Simulation summary

crystal	symmetry	system	functional	remark	work function [eV]
Cu3Al	P6_3/mmc	(10-10) facet, thickness t = 8.9 Å	r2SCAN	doubtful	4.56
La2YSb2	P4/mbm	(100) facet, thickness t = 12.5 Å	HSE06	-	3.20
MnRhTe	-	film, in (110) orientation,, approximately 11 Å thick, indexed in the ordered unit cell, with Cd on the outermost Mn sites	PBEsol	-	4.44
Rh3Zn2Sb	P-3m1	(11-20) facet, thickness t = 8.7 Å	SCAN+rVV10	-	4.94
TaNb2W3	P4/mmm	(110) facet, thickness t = 4.5 Å	optPBE-vdW	-	4.64
YIr3	C2/m	(100) surface, 4.3 Å film	r2SCAN	-	4.31
Be2Hf	P6/mmm	(11-20) facet, thickness t = 7.5 Å	r2SCAN	-	4.38
Au3Cu	I4/mmm	(100) facet, thickness t = 5.9 Å	LDA	-	5.08
ScInAlN3	C2/c	(010) facet, thickness t = 4.7 Å	TM	-	4.91
Ti3SnC	P4/mbm	(100) surface, 8.9 Å film	LDA	-	3.19
TaNbVW	-	film, in (110) orientation,, ~11 Å thick, outermost Nb replaced by Ti	HSE06	-	4.79
MnAu2Ga	Fm-3m	(110) facet, thickness t = 8.9 Å	WC	-	4.73
NbTi2SnS8	C2	2D form, 3 layers thick	rev-vdW-DF2	-	5.89
YScIr	Pnma	(001) facet, thickness t = 12.8 Å	r²SCAN+SOC	-	3.02
TaNbSn	I4mm	(100) surface, 7.0 Å film	r2SCAN	-	3.96
SbSe2	-	neutral Se vacancy in a sheet, 48-atom cell	PBEsol	-	5.26
TiIrAu	-	film, in (100) orientation,, approximately 13 Å thick, indexed in the ordered unit cell, with Pt on the outermost Au sites	vdW-DF3-opt1	-	5.00
CaMg5Cu2	Immm	(100) facet, thickness t = 10.2 Å	HSE12s	-	3.50
NbAu4	-	film, in (0001) orientation,, around 12 Å thick, {111} surface in the parent cubic setting	PBEsol+SOC	-	5.13
Hf2Zr2VSe10	C2/m	2D form, 2 layers thick	rVV10	-	5.69
Sn4SbAs2	I-42m	(101) surface, 15.7 Å film	r²SCAN-L	-	4.27
La2Rh2Zn	-	film, in (001) orientation,, approximately 12 Å thick, indexed in the ordered unit cell, with Pt on the outermost Rh sites	LDA	-	3.99
VPt2Pd6	Fmmm	(100) facet, thickness t = 5.8 Å	HSE06	-	4.87
CoPt2Ni3	P-3m1	(10-10) facet, thickness t = 4.6 Å	HSE06	-	4.71
YNbAsO	P4/nmm	(100) facet, thickness t = 9.8 Å	HISS	-	3.80
MoFe4	I4/m	(110) facet, thickness t = 13.5 Å	r2SCAN	doubtful	3.89
Zr2TiNbN4	P4mm	(110) facet, thickness t = 8.9 Å	r2SCAN	-	2.43
RhInBi	F-43m	(110) surface, 6.8 Å film	HSE06	-	4.32
Sc3Si	Pnma	(110) surface, 8.2 Å film	r2SCAN	-	3.29
PtNi2Si3	R3m	(11-20) facet, thickness t = 5.6 Å	r2SCAN	doubtful: the cells may differ in a second way, such as a distortion that only some of them made, so their differences needn't come from the stated change	4.93
Au2Al	Cmc21	(010) surface, 13.3 Å film	HSE06	-	4.73
YNiIn2	Cmcm	(001) facet, thickness t = 3.6 Å	HSE06	-	3.80